Simulation summary

C in Fd-3m, Ge on C's site next to S on C's site, charge -1, spin 1/2, about Cs symmetry, nucleus: C with 3 C at 1.50 Å and 1 S at 1.97 Å, with the most spin by DD-PBE0 on HSE06 geometries → A_iso(¹³C) 192 MHz, ¹³C anisotropic hyperfine parameter b (A∥ = a + 2b) 36.3 MHz, spin-up minus spin-down electron count in the atom's Voronoi cell 0.312 electrons